Calculated properties

PBE predicts that rhombohedral Al1 B6 Ti2 (R-3m) has an atomic volume of 8.5 Å³ per atom. r2SCAN+U predicts that BeFeF4 (Cmcm) has an atomic volume of 11.5 Å³ per atom.